We ran DFT-r2SCAN on PdAu6In (I4/mmm) and found that its K_0 is 147 GPa.